DFT results

| formula | case | method | remark | CBM depth below vacuum [eV] |
|---|---|---|---|---|
| LaFI2 | two-dimensional crystal | r2SCAN meta-GGA | - | 3.65 |
| ordered GaTe0.5Se0.5 | two-dimensional crystal | DFT-LDA | doubtful | 4.12 |
| Mg2Ga2S5 | two-dimensional crystal, two layers, parallel, S over a deeper S | MS0 | - | 3.77 |
| Ca2In2S5 | two-dimensional crystal, two layers, parallel, S over S | r2SCAN+D3(BJ) | - | 4.62 |
| NiO2 | two-dimensional crystal | rVV10 | - | 7.03 |
| PbZnSeTe | two-dimensional crystal, two layers, parallel, Se over Zn | HSE06+D3 | doubtful | 4.23 |
| NbS2H | two-dimensional crystal, two layers, turned 180°, S over Nb | HSE03 | - | 4.17 |
| VSe2H | two-dimensional crystal, two layers, turned 180°, Se over H | rVV10 | - | 4.57 |
| PbSnSe2 | two-dimensional crystal | r2SCAN meta-GGA | doubtful | 4.98 |
| CrSCl | two-dimensional crystal, two layers, turned 180°, Cl over Cr | HISS | doubtful | 5.72 |
| HfSSe | two-dimensional crystal, two layers, turned 180°, Se over Hf | DFT (PBEsol) | doubtful | 5.23 |
| ordered InSe0.5S0.5 | two-dimensional crystal, two layers, parallel, S over a hollow | HSE06@PBE | doubtful | 4.20 |
| GaTeSiAs | sheet | rev-vdW-DF2 | doubtful | 4.44 |
| Sc2Se3 | two-dimensional crystal, two layers, turned 180°, Se over a deeper Se | HSE06+D3 | - | 4.64 |
| GaAlSeS | two-dimensional crystal, two layers, turned 180°, Se over S | rVV10 | doubtful | 3.58 |
| ordered Sn0.5Ge0.5Te | two-dimensional crystal | DFT (PBEsol) | doubtful | 4.43 |
| ZrSeHI | sheet, two layers, turned 180°, Se over I | HLE17 | doubtful | 4.01 |
| CdBr2 | two-dimensional crystal | HSE06@PBE | - | 3.56 |
| Pb2Bi2S5 | two-dimensional crystal, two layers, parallel, S over a deeper S | DFT-LDA | - | 5.47 |
| GeP | sheet, two layers, parallel, P over P | r2SCAN meta-GGA | - | 4.53 |
| PbAt2 | two-dimensional crystal, two layers, parallel, At over a deeper At | rev-vdW-DF2 | - | 4.13 |
| ordered AgBr0.5I0.5 | two-dimensional crystal | HSE06@PBE | doubtful | 4.04 |
| BSe | two-dimensional crystal, two layers, turned 180°, Se over Se | HSE06+D3 | - | 2.71 |
| Po3Bi2 | two-dimensional crystal, two layers, parallel, Po over a deeper Po | TM | - | 4.48 |